When MnFe4Co4Ni in P4mm, #99 (ε_[110] = +1.5%, uniaxial) is calculated with DFT (PBEsol), the cell volume per atom is 10.6 Å³ per atom.
When Hf2Co3Si in P63/mmc, #194 is calculated with HSE06 hybrid DFT, the calculated electronic band gap is 0.00 eV.
When Pd2Cu2Ag3 in Cm, #8 ((010)-plane biaxial strain: +3%) is calculated with r2SCAN meta-GGA, the cell volume per atom is 15.1 Å³ per atom.
We ran HSE06 hybrid DFT on B3N in Cmmm, #65 (remark: doubtful: it includes the strain energy of another functional's geometry) and found that its formation enthalpy is 0.57 eV per atom.